Task: estimate the r2SCAN result for a neutral V_P center in zinc-blende aluminum monophosphide [F-43m] (supercell of 54 atoms) (remark: doubtful: the moment doesn't fit the electron count, so bands are partly filled on this k-mesh).
Answer: M_tot per cell 0.750 μB and maximum atom-resolved spin moment 0.040 μB

Q: What does PBE+D3(BJ) give for a neutral V_Si center (site 1 of 2) in orthorhombic silicon diphosphide (SiP2) [Pbam] (supercell of 48 atoms) (remark: doubtful: the moment doesn't fit the electron count, so bands are partly filled on this k-mesh)?
A: The M_tot per cell is 0.669 μB and the maximum atom-resolved spin moment is 0.096 μB.

Task: estimate the PBEsol result for a Ge_As center (site 1 of 5) in trigonal In3Ga3As5Sb [P3m1] (site fraction 1/20) (remark: doubtful: the moment doesn't fit the electron count, so bands are partly filled on this k-mesh).
Answer: M_tot per cell 0.713 μB and maximum atom-resolved spin moment 0.053 μB

Q: What does WC give for a neutral V_Cd center (site 1 of 2) in trigonal CdZn2S3 [P3m1] (supercell of 36 atoms) (remark: doubtful: the moment doesn't fit the electron count, so bands are partly filled on this k-mesh)?
A: The M_tot per cell is 0.643 μB and the maximum atom-resolved spin moment is 0.059 μB.

Q: What does HSE06 give for a Se_As center (site 2 of 2) in trigonal Al3NPAs [P3m1] (site fraction 1/8) (remark: doubtful)?
A: The M_tot per cell is 0.000 μB and the maximum atom-resolved spin moment is 0.000 μB.

Task: estimate the PBE result for a neutral H interstitial in Sr2Zr7O16 [R-3] (25-atom cell).
Answer: M_tot per cell 1 μB and maximum atom-resolved spin moment 0.263 μB

Q: What does PBE give for a N_O center (6-fold site) in A-type lanthanum sesquioxide (site fraction 1/18)?
A: The M_tot per cell is 1 μB.

Q: What does r2SCAN+rVV10 give for a P_O center in orthorhombic Ba2OI2 [Ibam] (site fraction 1/10)?
A: The M_tot per cell is 1 μB and the maximum atom-resolved spin moment is 0.546 μB.

Q: What does PBEsol give for a neutral V_In center in a sheet of indium(II) telluride (InTe) (supercell of 36 atoms) (remark: doubtful: the moment doesn't fit the electron count, so bands are partly filled on this k-mesh)?
A: The M_tot per cell is 0.826 μB and the maximum atom-resolved spin moment is 0.016 μB.

Task: estimate the vdW-DF2 result for a P_O center (site 1 of 2) in tetragonal Rb3NbO8 [I-42m] (site fraction 1/16).
Answer: M_tot per cell 1 μB and maximum atom-resolved spin moment 0.712 μB

Task: estimate the PW91 result for an Ag_Mg center (site 2 of 2) in trigonal ordered Mg2Ge0.5Si0.5O4 [P3m1] (doped with 25% silver).
Answer: M_tot per cell 1 μB and maximum atom-resolved spin moment 0.443 μB

Q: What does r2SCAN+rVV10 give for a neutral V_N center (next to 1 In, 4 Sc and 1 Y) in tetragonal YScInN3 [I4mm] (supercell of 30 atoms) (remark: doubtful)?
A: The M_tot per cell is 0.111 μB and the maximum atom-resolved spin moment is 0.012 μB.